crystal & space group & case & theory & remark & ⁷⁵As nuclear quadrupole coupling constant [MHz] & electric field gradient asymmetry parameter & Voronoi atomic spin population ρ [electrons] & integrated s spin density inside the atomic PAW sphere [electrons] & p-projected spin magnetization within the atom's PAW sphere [electrons] \\
\hline
zinc-blende GaAs & F$\bar{4}$3m & (V$_{\mathrm{Ga}}$ + V$_{\mathrm{As}}$) complex, charge -1, spin 1/2, about Cs symmetry, nucleus: As with 4 Ga at 2.45 to 2.46 Å, 6.21 Å from the atom with the most spin, mean of 2 alike & HSE06 & this charge is never the stable one & 6.25 & 0.63 & 0.013 & 0.002 & 0.006 \\